1. YFeAl (No. 38): DFT-r2SCAN elastic stiffness constant C44 59.8 GPa, elastic stiffness constant C55 50.8 GPa, elastic stiffness constant C66 48.9 GPa